First-principles data

The reaction La* + F* + SiI4(g) → LaI* + SiFI3(g) at a top La atom (originally bonded to 9 F) on LaF3(0001) (1.33 nm² cell) was studied in r2SCAN+rVV10 (remark: not checked against measurements), where its reaction energy of the ligand's uptake equals -0.72 eV.

An In atom (neighbours O at 2.11, 2.16, 2.17, 2.21 and 2.46 Å; nearest metal Zn at 3.02 Å; 2.11 Å from the defect) at an O vacancy (charge +1; the missing O was bonded to 3 In and 1 Zn; nearest metals Zn at 1.9 Å, In at 2.1 Å, In at 2.2 Å, In at 2.8 Å and Zn at 3.0 Å) in amorphous InGaZnO_x (In/Ga/Zn molar ratio 5/1/3) was studied in LAK on r2SCAN geometries (remark: a learned potential made the glass; it may ionize in a larger cell; this form is never the stable one in HSE06), where its net s spin on the atom (in its PAW sphere) equals 0.054 electrons, its net p spin on the atom (in its PAW sphere) equals 0.035 electrons and its net d spin on the atom (in its PAW sphere) equals 0.008 electrons.

gaseous Ta(NtBu)F3⁻ (doublet, anion of: (tert-butylimido)trifluorotantalum) was studied in ωB97X-D3(BJ), where its zero-point energy equals 3.582 eV.

gaseous PtH2 (name: platinum dihydride) was studied in ωB97M-V//ωB97X-D3(BJ), where its change in the cation's energy on relaxing from the neutral's geometry equals -0.01 eV and its change in the anion's energy on relaxing from the neutral's geometry equals -0.51 eV.

the solution-phase equilibrium [Ni(C₂HO₄)(H₂O)₅]⁺ ⇄ [Ni(C₂O₄)(H₂O)₄] + H⁺ + H₂O (solvent: water) (ligand, in any protonation state: oxalate) was studied in PBE0-D3(BJ)/SMD//B3LYP-D4 with no outer waters and a literature proton hydration energy (remark: the same calculation in ωB97M-V/SMD missed its lab check; the method's mean absolute error on like measurements is 4.1 log units), where its pKa at 25 °C equals -0.4.

Within r2SCAN + Landauer transport, the θ-CuAl₂ (101)[010] symmetric tilt grain boundary with Ru replacing Al (1.08 solutes per nm² of boundary) (remark: this method missed its lab check on pure metals' clean boundaries; a lower structure of the clean boundary exists; may not be converged) is found to have a specific resistance added to the clean boundary's of 0.112 fΩ m², a specific resistance of 0.780 fΩ m², a mean electron reflection probability of 43.3 % and a Landauer conductance per area of 0.5543 ×10¹⁵ S/m².

An O atom (neighbours Ga at 1.87 Å (which has 4 O), Ga at 1.89 Å (5 O), In at 2.02 Å (5 O)) in amorphous oxide of In and Ga in the atomic ratio 1:1 (quenched, defect-free, sample ID 3, 1 eV broadening applied, energy calibrant: measured ZnO peak) was studied in LAK with a full core hole on r2SCAN geometries (remark: such values missed their lab check; a learned potential made the glass), where its peak energy of the O K-edge absorption (5th of 5 peaks) equals 547.1 eV.

A metal with a share of the trapped electrons at interstitial H (charge -1; with two electrons trapped on metals) in amorphous InGaZnO_x (In/Ga/Zn molar ratio 2/1/1) was studied in LAK ΔSCF on r2SCAN geometries (remark: not checked against measurements; a learned potential made the glass; without the cell's charged background, about 0.2 eV higher per unit of positive charge; some sites may ionize in a larger cell; some sites aren't minima in HSE06; most sites include a lasting rearrangement of the glass; most sites are probably less stable than at charge +1), where its core-level Ga 2p binding-energy shift (relative to its element's mean in the defect-free film, mean over 5 sites where that is Ga) equals -0.48 eV, its core-level Ga 2p binding-energy shift (relative to its element's mean in the defect-free film, lowest of 5 sites where that is Ga) equals -0.86 eV and its core-level Ga 2p binding-energy shift (relative to its element's mean in the defect-free film, highest of 5 sites where that is Ga) equals -0.18 eV.

Substitutional P on the N site in β-silicon nitride (space group P6₃/m) (lowest-energy configuration for each charge state) was studied in r²SCAN (remark: its two charges lie on unlike sites or axes; not checked against measurements), where its transition level above valence band (+2/0) equals 0.95 eV, its pressure coefficient of the transition level's height above the valence band (+2/0) equals -5 meV/GPa and its pressure coefficient of the transition level's depth below the conduction band (+2/0) equals 19 meV/GPa.

fluorite-structured AuAl₂(110) with one hydrogen adatom in each surface cell (periodic surface cell of 153 Å²) was studied in PBEsol with spin–orbit coupling + Boltzmann transport (remark: the same calculation in r2SCAN missed its lab check on pure metals; the bare face reconstructs in this cell), where its diffuseness 1 - p of electron scattering (share of drift momentum lost, 0 if specular) equals 0.372, its added resistivity times thickness per surface of a thick film (averaged over current directions) equals 7.43 μΩ cm nm, its added resistivity times thickness per surface of a thick film (current along [1-10]) equals 5.95 μΩ cm nm, its added resistivity times thickness per surface of a thick film (current along [001]) equals 8.97 μΩ cm nm, its diffuse-scattering cross-section per defect equals 15.5 Å² and its rise in resistivity times thickness over the clean surface's, scaled to one defect per nm² equals 3.09 μΩ cm nm.

Within r2SCAN+rVV10, La-doped wurtzite GaN with La on 25% of cation sites (fully relaxed, single Ga₃₆La₁₂N₄₈ SQS, single domain) (remark: this method missed its lab check) is found to have a piezoelectric constant d33 of 7.9 pm/V, a piezoelectric constant d31 of -4.6 pm/V, a piezoelectric constant d15 of -10.8 pm/V and a piezoelectric constant d33,f of a clamped film (along c) of 4.17 pm/V.

Within r2SCAN + transition-state theory with a kT/h prefactor, oxygen atom at a regular site near the amorphous SiO₂/amorphous InGaZnO₄ interface (2.2 Å into the amorphous InGaZnO4 from interface 1, total charge +1, reaction: O-H → H on another O, sought towards the channel's middle) (remark: one path at one site in one model; the products have a lower arrangement; not checked against measurements) is found to have a log10 of the zero-point-corrected reverse rate per second (at 125 °C) of 10.5 and a log10 of the zero-point-corrected reverse rate per second (at 400 °C) of 11.7.

a wurtzite Al₀.₇₅Y₀.₂₅N(0001) film sandwiched between N-terminated TaN(111) electrodes under short-circuit conditions (thickness = 8 cation planes, lower-concentration cation in ordered zigzag chains, misfit strain applied to the rock-salt TaN electrodes, abrupt interfaces and a single domain assumed) was studied in r2SCAN+rVV10 (remark: not checked against measurements), where its mean out-of-plane polar cation-anion offset in the bulk equals 0.57 Å.

Within scalar-relativistic MP2, a neutral Zn atom interacting with a neutral Rh atom in vacuum (lowest potential curve found, separated-atom asymptote set to zero) (remark: not checked against measurements) is found to have an interaction energy (0.6 Å apart) of 1078.8 eV, an interaction energy (0.7 Å apart) of 598.2 eV, an interaction energy (0.8 Å apart) of 354.1 eV, an interaction energy (0.9 Å apart) of 218.3 eV, an interaction energy (1 Å apart) of 136.6 eV and an interaction energy (1.1 Å apart) of 86.00 eV.

Within DD-r2SCAN, substitutional Te on the O site in monoclinic gallium oxide (3-coordinate O site, mean O–Ga bond length 1.91 Å, spin-only moments 0 μB (charge +4) and 1 μB (charge +3)) (remark: the same atoms are lower as another defect; a lower electronic state was found; one charge is never the lowest (negative U); one vibration describes it poorly; an unsure charge correction; such values missed their lab check) is found to have a Huang Rhys factor (charge +4, from the geometry of charge +3) of 41, an effective phonon energy (charge +4, along the +4/+3 configuration coordinate) of 48 meV and an effective phonon energy (charge +3, along the +4/+3 configuration coordinate) of 34 meV.

Within binary-encounter-Bethe (BEB) theory on Hartree-Fock orbitals with an ωB97M-V threshold, gaseous NCl3 (name: nitrogen trichloride) (remark: not checked against measurements) is found to have a total electron-impact ionization cross section at 12 eV of 0.180 Å², a total electron-impact ionization cross section at 15 eV of 1.15 Å², a total electron-impact ionization cross section at 20 eV of 3.49 Å², a total electron-impact ionization cross section at 30 eV of 6.96 Å², a total electron-impact ionization cross section at 50 eV of 9.94 Å² and a total electron-impact ionization cross section at 70 eV of 10.6 Å².

Within PBE0-D3(BJ)/SMD//B3LYP-D4, the aqueous cleavage of the Si-O bond of Si(OH)3-OH by NH2OH (by its O) (microsolvated by 3 extra waters, 1 mol/L etchant, associative route) (remark: this method missed its lab check; the change with temperature is unreliable) is found to have a log10 of the Eyring rate per bond in s⁻¹ (80 °C, 1 mol/L of etchant) of 0.5.

Within B2GP-PLYP-D3(BJ)//ωB97X-D3(BJ), Cl⁻ formation from gaseous WCl₅(OH₂) by electron-induced ion-pair dissociation, leaving WCl₄(OH₂)⁺ (remark: not checked against measurements) is found to have a thermochemical threshold energy at 0 K of 6.84 eV.

the gas-phase reaction W(NEt2)6 + NH3 → W(NH2)(NEt2)5 + HNEt2 was studied in ωB97M-V//PBE0-D3(BJ) (remark: not checked against measurements; the barrier from the reactants' complex may be much higher), where its activation enthalpy at 298 K (one step, from separated reactants) equals 277.9 kJ/mol, its Gibbs energy of activation at 298 K and 1 bar (one step, from separated reactants) equals 331 kJ/mol, its Gibbs energy of activation at 500 K and 1 bar (one step, from separated reactants) equals 365 kJ/mol and its Gibbs energy of activation at 700 K and 1 bar (one step, from separated reactants) equals 398 kJ/mol.

a neutral He atom interacting with a neutral Co atom in vacuum (putative electronic ground state) was studied in scalar-relativistic r2SCAN, where its highest occupied orbital energy (0.25 Å apart) equals -5.44 eV, its highest occupied orbital energy (0.3 Å apart) equals -5.51 eV, its highest occupied orbital energy (0.35 Å apart) equals -5.62 eV, its highest occupied orbital energy (0.4 Å apart) equals -5.76 eV, its highest occupied orbital energy (0.45 Å apart) equals -5.88 eV and its highest occupied orbital energy (0.5 Å apart) equals -5.74 eV.

Within optB88-vdW//r2SCAN+rVV10, the reaction HfCl4 → HfCl4* (between the inhibitors) at a full inhibitor layer of diethyl disulfide (bound by Et2S2 → 2 C2H5S*; 2.7 per nm²), less one molecule per cell, on clean W(110) (surface cell area 1.48 nm²) (remark: not checked against measurements; the inhibitors move aside, over an unknown barrier) is found to have a reaction energy (from the separated reactants to the adsorbed products) of -2.16 eV.

Ir_i in amorphous Cu₅₀Zr₅₀ (initially placed in the largest voids and relaxed, averaged over sites) was studied in RPBE on r2SCAN geometries (remark: not checked against measurements; a learned potential made the glass), where its solution energy (against bulk Ir) equals -1.29 eV.

A substrate-free layer, 0.4 nm thick, parallel to the (001) plane of Mo₂N (dimolybdenum nitride) (space group I4₁/amd) (6 atomic layers, 300 K, current along the more conductive in-plane <100> axis) was studied in PBEsol + non-self-consistent spin-orbit coupling on rescaled r2SCAN geometries (remark: not checked against measurements), where its ballistic conductance per width (Fermi level shifted by -0.2 eV) equals 3.18 G₀/nm, its ballistic conductance per width (Fermi level shifted by -0.1 eV) equals 3.47 G₀/nm, its ballistic conductance per width (Fermi level shifted by +0.1 eV) equals 5.32 G₀/nm and its ballistic conductance per width (Fermi level shifted by +0.2 eV) equals 5.21 G₀/nm.

Within PBEsol on HSE06 geometries, a vacant N site in Si₂N₂O (disilicon dinitride oxide) (space group Cmc2₁) (charge -2, spin 1/2, about C1 symmetry, nucleus: Si with 1 O at 1.69 Å, 2 N at 1.77 to 1.80 Å and 1 Si at 2.37 Å, 2.37 Å from the atom with the most spin) is found to have a net spin on the atom (in its Voronoi cell) of 0.167 electrons.

Cleavage along the (311) plane of Si (silicon) (space group Fd-3m) (cleaved between atomic layers spaced 0.41 Å apart) was studied in r²SCAN (remark: on a k-mesh that may miss the band edges), where its calculated band gap (at a rigid opening of 1.4 Å) equals 0.00 eV, its calculated band gap (at a rigid opening of 1.9 Å) equals 0.00 eV, its calculated band gap (at a rigid opening of 2.6 Å) equals 0.00 eV and its calculated band gap (at a rigid opening of 3.6 Å) equals 0.00 eV.

Cu diffusing interstitially in Nb (niobium) (space group Im-3m) was studied in PBEsol on r2SCAN geometries (remark: not checked against measurements), where its solution energy at the highest saddle (against bulk Cu) equals 3.09 eV.

Within PBEsol, the (30-32)[1-210] symmetric tilt grain boundary in AlB2-type TiB2 (remark: not checked against measurements) is found to have a grain boundary energy of 2.646 J/m².

SiGe (F-43m) with Tl on 6.25% of the Ge sites (1.5×10²¹ cm⁻³) (ordered alloy, periodic array of neutral dopants, at the undoped r2SCAN lattice) was studied in r²SCAN (remark: the same calculation in HSE06 missed its lab check), where its change from spin-orbit coupling in the optical effective mass (undoped host with as many holes in rigid bands) equals 5 %.

Within rev-vdW-DF2, Mo(C₆H₆)(a) → Mo(a) + C₆H₆(a) on the (111) face of molybdenum (remark: this method puts whole depositions too far uphill) is found to have a reaction energy (each species adsorbed separately) of 0.44 eV.

RuO₄ on bare C-type (bixbyite) In₂O₃(111) (coverage 0.56 × 10¹⁴ cm⁻², molecular state) was studied in r2SCAN+rVV10 (remark: the gap nearly closes, so it's sensitive to the cell and method), where its net Bader charge on the adsorbate equals -0.19 e and its vacuum level shift on adsorption equals 0.07 eV.

Within ωB97M-V/SMD//B3LYP-D4 with 12 explicit outer waters, the reaction [Cu(H₂O)₆]²⁺ + C₄H₄NO₂⁻ ⇌ [Cu(C₄H₄NO₂)(H₂O)₄]⁺ + 2 H₂O in aqueous solution (ligand, in any protonation state: succinimidate) (remark: this method missed its lab check; the method's mean absolute error on like measurements is 1.8 log units; a structure keeps a stray imaginary mode) is found to have a log10 of the binding constant at 25 °C of 7.1 and a standard Gibbs energy of reaction at 25 °C of -40.8 kJ/mol.

the reaction cyclo[CCHCHCHCHCH]* → CHCHCHCHCCH* on N/Ti-terminated TiN(100) was studied in harmonic transition-state theory on r2SCAN+rVV10//rev-vdW-DF2 (remark: the same calculation in rev-vdW-DF2 missed its lab check on barriers), where its log10 of the forward rate constant in s⁻¹ (200 °C) equals -15.0, its log10 of the forward rate constant in s⁻¹ (300 °C) equals -10.1, its log10 of the forward rate constant in s⁻¹ (400 °C) equals -6.7 and its log10 of the backward rate constant in s⁻¹ (300 °C) equals 6.2.